DFT results

At the GGA-PBEsol level, Cd substituting for Ni in wolframite-type NiMoO4 (P2/c) (1 in 4) (remark: not the ground state) shows a net spin moment of the cell of 6 μB and a largest spin moment on one atom of 1.503 μB.
At the HSE level, a neutral H interstitial in MgCd3O4 (Cmmm) (32-atom cell, from the pure elements) (remark: doubtful: it includes the strain energy of another functional's geometry) shows a formation energy of 1.21 eV.
According to r²SCAN, the Br(S) defect (site 6 of 7) in CdAg4Ge2S7 (No. 9) (1 out of 14) has a substitution energy of 0.42 eV.
According to SG4, the (10-10) surface plane of SnNiPd (No. 189) (film 18.4 angstroms in thickness) has a calculated band gap of 0.00 eV.
At the r²SCAN level, the Sc(Ni) defect in Ni2B (No. 140) (1 out of 16) shows a lattice constant a of 4.995 Å, a lattice constant c of 4.286 Å, a mean distance from the doped site to its 15 nearest neighbours of 2.544 Å and a change in volume per atom of 4.466 %.
According to LDA+U, an isolated sheet of MnS2O6F2 (No. 147) (thickness of 3 layers) has an ionization potential of 7.09 eV.
At the HSE level, the As(Si) defect (6-fold site) in Cu4Yb3Si4 (No. 12) (1 out of 12) shows a density of states within about 0.4 eV of the Fermi level of 0.502 states/eV per atom.
At the OFR2 level, BaRh4SO7 (Cm) (middle pair) (remark: doubtful: it includes the strain energy of another functional's geometry) shows an interaction energy of the pair (negative for attraction) of 0.276 eV.
According to r²SCAN, the (110) surface plane of Al2Ag2Sr (No. 129) (film 4.4 angstroms in thickness) has a mean distance to the nearest neighbour of 2.704 Å, a distance between the film's outermost nuclei of 2.780 Å and a shortest distance between two atoms of 2.546 Å.
According to mBEEF, AlInTe3 (No. 14) (remark: doubtful: it includes the strain energy of another functional's geometry) has a formation energy of -0.45 eV/atom.
At the GGA-PBEsol level, the (010) surface plane of ordered MgS0.5Se0.5 (No. 59) (film 16.0 angstroms in thickness) shows an ionization potential of 5.02 eV.
According to r²SCAN, the (100) surface plane of PdCo6 (No. 139) (film 3.8 angstroms in thickness) has a calculated band gap of 0.00 eV.